DFT results

With r2SCAN, we obtain for K2BiPuO6 (Fm-3m) an energy separation to the next valence band of the same spin of 0.26 eV.